Simulation summary

Calculations on Ta3AsO10 (#1) with DFT (r2SCAN) yield a volume of 11.2 Å³ per atom.
Calculations on LiPt8Cu15 (#69) with DFT (r2SCAN) yield a volume of 12.8 Å³ per atom.
With DFT (r2SCAN), we obtain for Ta2SiB2 (#59) a volume of 11.4 Å³ per atom.
Calculations on Hf11MoN16 (#3) with r2SCANh yield a volume of 10.7 Å³ per atom.
With DFT (r2SCAN), we obtain for Y2AgGaO5 (#157) a volume of 14.1 Å³ per atom.
With DFT (r2SCAN), we obtain for WNiPt (#44) a volume of 13.7 Å³ per atom.
With r2SCAN+rVV10, we obtain for CsPt3Ga4 (#123) a volume of 22.3 Å³ per atom.
With DFT (r2SCAN), we obtain for ZnTiTeO6 (#150) a volume of 10.8 Å³ per atom.
Calculations on ScHf7N10 (#1) with DFT (r2SCAN) yield a volume of 12.7 Å³ per atom.
Calculations on HfIrCuSn (#216) with DFT (r2SCAN) yield a volume of 16.7 Å³ per atom.
Calculations on LaScSb (#139) with DFT (r2SCAN) yield a volume of 29.0 Å³ per atom.
Calculations on Sn2Nb2Se4Cl3 (#146) with optB86b-vdW yield a volume of 26.5 Å³ per atom.